Simulation summary

Calculations on orthorhombic Ge$_2$NiPr in Cmcm with DFT (r2SCAN) yield a bare intraband plasma frequency ħω_p of 4.45 eV, a minimum unscreened plasma energy over polarizations of 3.54 eV, a first (lowest) plasmon energy of 15.65 eV, a total solar absorptance of an opaque surface of 46 %, a visible transmittance T$_{vis}$ at a film thickness of 10 nm of 27 % and a hyperbolic window width of 0.00 eV.